First-principles data

amorphous HfO2 with 6.7 OH per nm², reaction Hf(NMe2)4 → HfC8H24N4(H)* (in which the surface's O-H bond parts, with what it took from the surface in brackets; Hf(NMe2)4 = tetrakis(dimethylamido)hafnium) at a full inhibitor layer of isopropanol (bound by iPrOH + OH* → C3H7O* + H2O; 5.0 per nm²), 1.19 nm² cell, gas at 10 Pa / transition-state theory on ωB97M-V//r2SCAN+rVV10 (remark: not checked against measurements; a product has no bond to the surface, and might desorb; one patch of a glass that a learned potential made; with estimated vibrations) / log10 of the backward rate constant (s⁻¹) at 250 °C: 10.1
amorphous SiO$_{2}$ with 4.1 OH/nm², reaction Mo(MeCp)(CO)2(NO) → Mo(MeCp)(CO)(NO)* + CO (Mo(MeCp)(CO)2(NO) = dicarbonyl(methylcyclopentadienyl)(nitrosyl)molybdenum) at a full inhibitor layer of bis(dimethylamino)dimethylsilane (bound by SiMe2(NMe2)2 + H* → SiC4H12N* + C2H7N; 2.1 per nm²), A = 1.45 nm² per cell / r2SCAN+rVV10 (remark: an unconfirmed saddle; one patch of a glass that a learned potential made; the slab has a lower form) / transition-state Mo–O distance (reacting atoms): 2.43 Å / transition-state Mo–C distance (reacting atoms): 2.78 Å
bare W(110) slab, tricarbonyl(cycloheptatriene)molybdenum adsorbed on a full inhibitor layer of butylphosphonic acid (bound by BuPO3H2 → PC4H10O3* + ½ H2; 5.4 per nm²), less one molecule per cell,, A = 1.48 nm² per cell / r2SCAN+rVV10 (remark: not checked against measurements; the reference layer relaxed to a lower form) / molecular adsorption energy, E(surface + molecule) − E(surface) − E(molecule): -0.86 eV
TiN(111) surface with a full O monolayer at bulk-continuation N sites, one in three O present as O-H, reaction O-[C6H11]* + HfCl4 → O-HfCl3* + [C6H11]Cl at a full inhibitor layer of 3-hexyne (bound by hexyne + H* → C6H11*; 3.1 per nm²), less one molecule per cell,, A = 1.62 nm² per cell / rev-vdW-DF2//r2SCAN+rVV10 (remark: not checked against measurements; from a constrained structure, not a true saddle) / ΔE$_{TS}$ (vs. separated reactants): 3.33 eV / barrier height measured from the adsorbed state: 3.79 eV